First-principles data

clean GaAs(110) surface, reaction PH3(g) → PH2* + H* (dissociative adsorption; PH2 goes to the Ga atom and H to the N atom) at two bonded surface atoms (bare Ga and bare N), slab model with a 1.35 nm² lateral cell / r2SCAN+rVV10 / P-Ga distance at the transition state (a bond that the reaction forms): 2.40 Å / H-N distance at the transition state (a bond that the reaction forms): 1.54 Å / P-H distance at the transition state (a bond that the reaction breaks): 1.59 Å / lower bound on the transition state's imaginary frequency: 1207 cm-1